First-principles data

face-centered cubic Ru (001), 21.0 Å film
functional: DFT-PBEsol
remark: doubtful: it includes the strain energy of another functional's geometry
surface energy per unit area: 3.39 J m-2

WMoO4 [P-6m2], Cl substituting for O (next to 3 W), 25% Cl
functional: HSE03
remark: doubtful
total spin moment ms of the cell: 0.208 μB
largest local magnetic moment (spin contribution): 0.128 μB

cubic Ag2O (111), 10.9 Å film
functional: DFT-PBEsol
calculated smallest valence-to-conduction band gap at the same k-point: 0.389 eV
experiment: bulk Ag2O (Pn-3m): band gap = 1.2 eV (300 K)

face-centered cubic Co, substitutional Sn, 1 in 27
functional: DFT-r2SCAN
density of states within about 0.4 eV of the Fermi energy: 0.773 states/eV per atom
degree of spin polarisation around EF: -63.48 %
largest local magnetic moment (spin contribution): 1.935 μB

α-MoO3 [Pnma], sheet, 2 layers
functional: DFT (LDA)
valence band maximum below the vacuum level: 8.68 eV
experiment: MoO3 (Pnma): ionisation energy = 9.5 eV

alpha-quartz SiO2, N dopant on an O site, 1 in 18
functional: PBEsol+D3(BJ)
remark: doubtful: it includes the strain energy of another functional's geometry
substitution energy: 5.21 eV

S5 Te1 W3, two-dimensional crystal
functional: PET-OMat-S (machine-learned potential)
remark: doubtful: the cell and its end members may not have kept one structure
mixing energy relative to isostructural WTe2 and WS2 sheets: 5.69 meV/atom

CoRuSi4 [P4/mmm]
functional: DFT-r2SCAN
remark: doubtful: the cell and its end members may not have kept one structure
CoSi2–RuSi2 mixing energy (Fm-3m endmembers as reference): -19.00 meV/atom